InRu on amorphous HfSiO4 / r²SCAN (remark: a learned potential made the glass; this method failed a lab check: effective work function on HfO₂) / effective work function 4.172 eV